Task: estimate the optPBE-vdW result for neutral Zn on the Bi site in Ti6ZnBi (space group Pm-3) (simulation box of 32 atoms).
Answer: density of states within about 0.4 eV of the Fermi level 1.418 states/eV per atom

Q: What does r2SCAN meta-GGA give for a neutral S vacancy in Ga3S4 (space group I41/amd) (28-atom cell)?
A: The density of states within about 0.4 eV of the Fermi level is 0.207 states/eV per atom.